First-principles data

At the SCAN+rVV10 level, MnTa$_5$ (Cmmm, #65) (-4.5% isotropic strain within the (001) plane) shows a density of states within about 0.2 eV of the Fermi level of 0.931 states/eV per atom.
According to r²SCAN+rVV10, Pt$_3$CoSr$_2$Si$_4$ (P$\bar{4}$m2, #115) has a density of states within about 0.2 eV of the Fermi level of 0.415 states/eV per atom, a spin polarisation near the Fermi level of 0.06 % and a largest spin moment on one atom of 1.211 μB.
At the PBEsol level, NbMn$_2$S$_4$ (C2/m, #12) shows a density of states within about 0.2 eV of the Fermi level of 0.639 states/eV per atom, a spin polarisation near the Fermi level of -20.86 % and a largest spin moment on one atom of 2.139 μB.
According to PBEsol, YGe2 (I41/amd) (-2% biaxial strain in the (001) plane) has a density of states within about 0.2 eV of the Fermi level of 0.355 states/eV per atom, an energy relative to the unstrained cell of 8.833 meV/atom and a mean in-plane stress, positive in tension of -3.390 GPa.
According to vdW-DF-cx, PbSc$_4$AsTe$_2$ (P2/m, #10) has a density of states within about 0.2 eV of the Fermi level of 0.411 states/eV per atom.
According to PBEsol, BiZnNaSb (I4/mmm, #139) has a density of states within about 0.2 eV of the Fermi level of 0.444 states/eV per atom.
According to LDA, WSiC$_2$ (R3m, #160) (uniaxially strained by +1.6% along [1$\bar{1}$00], zero transverse strain) has a density of states within about 0.2 eV of the Fermi level of 0.394 states/eV per atom and a mean Fermi velocity of 3.439 10⁵ m/s.
At the PBEsol level, NbSn (I4/mmm) (+1.6% uniaxial strain along [001]) shows a density of states within about 0.2 eV of the Fermi level of 0.786 states/eV per atom, a mean Fermi velocity of 3.606 10⁵ m/s, an energy relative to the unstrained cell of 2.825 meV/atom and a uniaxial stress, positive in tension of 2.660 GPa.
At the PBEsol level, Ca4RhGa3 (Pmm2) shows a density of states within about 0.2 eV of the Fermi level of 0.564 states/eV per atom.
According to r2SCAN, FeNb$_8$ (I4/mmm, #139) has a density of states within about 0.2 eV of the Fermi level of 0.943 states/eV per atom.
At the PBEsol level, Zr5Te4 (I4/m) (-3% biaxial strain in the (001) plane) shows a density of states within about 0.2 eV of the Fermi level of 0.559 states/eV per atom, an energy relative to the unstrained cell of 20.53 meV/atom and a mean in-plane stress, positive in tension of -4.520 GPa.
At the WC level, Al$_3$Pd$_4$Hf (R$\bar{3}$m, #166) (-2% isotropic strain within the (0001) plane) shows a density of states within about 0.2 eV of the Fermi level of 0.515 states/eV per atom.
At the PBEsol level, Co$_5$Sc (P6/mmm, #191) (same cell size and shape as YCo$_5$) shows a density of states within about 0.2 eV of the Fermi level of 1.578 states/eV per atom, a spin polarisation near the Fermi level of -77.60 % and a largest spin moment on one atom of 1.526 μB.
At the WC level, Sb$_2$GaP$_2$As (I4mm, #107) shows a density of states within about 0.2 eV of the Fermi level of 0.264 states/eV per atom.
According to vdW-DF-cx, CrCs$_2$ClBr$_5$ (I4mm, #107) has a density of states within about 0.2 eV of the Fermi level of 1.051 states/eV per atom, a spin polarisation near the Fermi level of 71.77 % and a largest spin moment on one atom of 2.475 μB.
At the HSE06 level, Rh$_2$ScYbTe$_2$ (P$\bar{4}$m2, #115) (+0.5% isotropic strain within the (001) plane) shows a density of states within about 0.2 eV of the Fermi level of 0.379 states/eV per atom.